First-principles data

MoReSe4 (space group Cm, No. 8) by PBE+D3(BJ) → lattice parameter a 12.93 Å, cell parameter along the b axis 3.232 Å, lattice parameter c 5.686 Å, ρ_calc 8.458 g/cm^3, mean NN distance 2.513 Å, lattice parameter β (conventional cell) 98.77 °
tetragonal LaC2 (space group I4/mmm), Ba substituting for La, 1 in 8 by GGA-PBEsol → lattice parameter a 3.932 Å, lattice parameter c 6.596 Å, average distance from the dopant site to its 10 nearest neighbors 2.905 Å, lattice volume change on a per-atom basis 3.251 %
GdCl3 (space group P63/m) by GGA-PBE → lattice parameter a 7.562 Å, lattice parameter c 4.056 Å, ρ_calc 4.358 g/cm^3, mean NN distance 2.814 Å, minimum atomic pair distance r_min 2.814 Å; vs experiment: a = 7.36, c = 4.11 Å (hexagonal), density = 4.52 g/cm³
Ru2Rh3Co3 (space group P3m1, No. 156), Zn_Rh defect (site 1 of 3), 8.33% Zn by GGA-PBEsol → lattice parameter a 2.632 Å, lattice parameter c 16.66 Å, average distance from the dopant site to its 12 nearest neighbors 2.613 Å, lattice volume change on a per-atom basis -0.186 %
Si5GeSn4 (space group R3m, No. 160) by GGA-PBEsol → lattice parameter a 4.179 Å, lattice parameter c 51.11 Å
GaAlAs2 (space group Cm) by r²SCAN → lattice parameter a 14.89 Å, cell parameter along the b axis 4.002 Å, lattice parameter c 9.557 Å
CoFe, thin film exposing the (010) face, about 8 Å thick ({110} on the underlying cubic axes) by GGA-PBEsol → lattice parameter a 2.783 Å, cell parameter along the b axis 3.943 Å, mean NN distance 2.379 Å, geometric thickness (center to center of the outermost atoms) 6.088 Å
SnGe13Si2 (space group P3m1, No. 156), In_Ge defect (site 6 of 13), 2.56% In by GGA-PBE → lattice parameter a 4.083 Å, lattice parameter c 26.95 Å, average distance from the dopant site to its 4 nearest neighbors 2.618 Å, lattice volume change on a per-atom basis 0.939 %
Al4P3As (space group R3m) by r²SCAN → lattice parameter a 3.906 Å, lattice parameter c 38.25 Å
2H-molybdenum diselenide (space group P63/mmc, No. 194) by PBE+D3(BJ) → lattice parameter a 3.279 Å, lattice parameter c 12.74 Å; vs experiment: a = 3.29 Å
CoPt2NiAl4 (space group Amm2, No. 38), Rh_Ni defect, under +1.5% of biaxial strain in the (001) plane (on the ordered crystal's own axes), 1 in 4 by GGA-PBEsol → lattice parameter a 4.331 Å, cell parameter along the b axis 5.698 Å, lattice parameter c 8.596 Å, average distance from the dopant site to its 14 nearest neighbors 2.757 Å, lattice volume change on a per-atom basis 0.500 %
PtNiSi2 (space group Pmn21), In substituting for Si (site 2 of 2), 12.5% In by GGA-PBEsol → lattice parameter a 3.519 Å, cell parameter along the b axis 5.408 Å, lattice parameter c 5.867 Å, average distance from the dopant site to its 8 nearest neighbors 2.679 Å, lattice volume change on a per-atom basis 3.794 %